First-principles data

Formula & Symmetry & Theory & Mean ε2 over 800–2500 nm (interband only, no Drude term) \\
\hline
HfTa5B4 & P4/m & r2SCAN & 28 \\
GeInIr & Pnma, orthorhombic & r2SCAN & 37 \\
La$_{4}$Se$_{2}$SiTe & P2/m, monoclinic & r2SCAN+rVV10 & 5.9 \\
Ru5AuGa6 & Immm & r2SCAN & 28 \\
As$_{2}$GaSc$_{6}$ & P$\bar{6}$2m, hexagonal & r2SCAN & 19 \\
Au$_{3}$Ba$_{2}$Bi$_{4}$Ca & P$\bar{4}$m2, tetragonal & r2SCAN+rVV10 & 15 \\
AuRu$_{4}$Sc$_{5}$ & P4/mmm, tetragonal & r2SCAN & 26 \\
AlPdPt$_{2}$Zn$_{2}$Zr$_{3}$ & Amm2, orthorhombic & r2SCAN & 30 \\